DFT results

With GGA-PBEsol, we obtain for zirconium-alloyed rutile TiO2 containing 1 Zr in place of Ti per 8 formula units (single-domain (110)-oriented film, pseudomorphic on IrO2, Cm symmetry, axes of the ideal rutile cell with a ≤ b, at 0 K and constant strain) (remark: the same calculation in r2SCAN+rVV10 missed its lab check; a very soft mode makes the permittivity uncertain normal to the film; for one orientation of the dopants; the cell is polar, so this may be a frozen ferroelectric's response; its symmetry isn't settled; undoped rutile TiO2 comes out much too soft) a lower bound on the mean static permittivity of 180, a total (electronic + ionic) out-of-plane dielectric constant of 209, a lower bound on the static permittivity along a of 220, a lower bound on the static permittivity along b of 220 and an εc(0) of 106.